Calculated properties

BaBi$_{2}$Sb (P4$_{2}$/mmc, No. 131) by r2SCAN meta-GGA -> width of the energy window where the principal components of Re ε differ in sign 0.00 eV, chroma in the L*a*b* color space 2, L* value 79, CIELAB a* 0.00, CIE 1976 colour parameter b* 2, minimum plasma energy over polarizations 2.80 eV
Li$_{9}$Al$_{4}$Sn$_{5}$ (P-3m1, No. 164) by r2SCAN meta-GGA -> width of the energy window where the principal components of Re ε differ in sign 0.00 eV, chroma in the L*a*b* color space 7, L* value 81, CIELAB a* -3, CIE 1976 colour parameter b* -6, minimum plasma energy over polarizations 3.36 eV
CaAl3Ge (I4mm) by r2SCAN meta-GGA -> width of the energy window where the principal components of Re ε differ in sign 0.00 eV, chroma in the L*a*b* color space 4, L* value 81, CIELAB a* -4, CIE 1976 colour parameter b* 3, minimum plasma energy over polarizations 3.83 eV
CuGaAl (P4/nmm, No. 129) by r2SCAN meta-GGA -> width of the energy window where the principal components of Re ε differ in sign 0.00 eV, chroma in the L*a*b* color space 5, L* value 83, CIELAB a* -1, CIE 1976 colour parameter b* -5, minimum plasma energy over polarizations 5.25 eV
MgNiAs (Pnma) by r2SCAN meta-GGA -> width of the energy window where the principal components of Re ε differ in sign 0.00 eV, chroma in the L*a*b* color space 10, L* value 63, CIELAB a* 7, CIE 1976 colour parameter b* -6, minimum plasma energy over polarizations 3.27 eV
Zr$_{3}$Pt (Pm-3n, No. 223) by r2SCAN+rVV10 -> width of the energy window where the principal components of Re ε differ in sign 0.00 eV, chroma in the L*a*b* color space 6, L* value 86, CIELAB a* -4, CIE 1976 colour parameter b* 4, minimum plasma energy over polarizations 3.91 eV
MgGe (P4/mmm) by r2SCAN meta-GGA -> width of the energy window where the principal components of Re ε differ in sign 0.55 eV, chroma in the L*a*b* color space 18, L* value 90, CIELAB a* -12, CIE 1976 colour parameter b* 14, minimum plasma energy over polarizations 7.89 eV
LiHfPd$_{2}$ (Fm-3m, No. 225) by r2SCAN meta-GGA -> width of the energy window where the principal components of Re ε differ in sign 0.00 eV, chroma in the L*a*b* color space 8, L* value 65, CIELAB a* 7, CIE 1976 colour parameter b* -4, minimum plasma energy over polarizations 6.67 eV